Simulation summary

- amorphous InGaZnO4 cooled from the melt at 270 K/ps, O atom (bonded to 1 In and 2 Ga; 3.47 Å from the defect) at an O vacancy holding one H (charge +1; as H on metal; the missing O was bonded to 2 In and 1 Ga; nearest metals Ga at 1.9 Å, In at 2.1 Å, In at 2.5 Å, Ga at 3.5 Å and In at 3.5 Å): r2SCAN (remark: such values missed their lab check; a learned potential made the glass) ¹⁷O QCC (C_Q) 5.48 MHz, electric-field-gradient (EFG) asymmetry η 0.53